{"formula": "2H-WS2", "sg": "P63/mmc, #194", "case": "H_{i}, 2H phase, at the experimental lattice parameters, q = -1", "xc": "r2SCAN meta-GGA", "remark": "such values missed their lab check, which had only other elements", "initial-state S 2p binding-energy shift from the perfect crystal (mean over 2 atoms 3.6 Å from the defect's centre) [eV]": -0.39, "initial-state S 2p binding-energy shift from the perfect crystal (one atom 3.7 Å from the defect's centre) [eV]": -0.19, "initial-state W 4f binding-energy shift from the perfect crystal (one atom 3.8 Å from the defect's centre) [eV]": -0.18, "initial-state W 4f binding-energy shift from the perfect crystal (mean over 2 atoms 4.1 Å from the defect's centre) [eV]": -0.18, "initial-state W 4f binding-energy shift from the perfect crystal (one atom 4.2 Å from the defect's centre) [eV]": -0.90, "initial-state S 2p binding-energy shift from the perfect crystal (one atom 4.4 Å from the defect's centre) [eV]": -0.45}